DFT results

crystal  space group  functional  remark  energy of mixing from Ag2TaAsO6 and Ag2TaPO6 in the P-1 structure [meV/atom]
triclinic Ag4Ta2AsPO12  P1, no. 1  HSE12s  doubtful: it includes the strain energy of another functional's geometry  3.094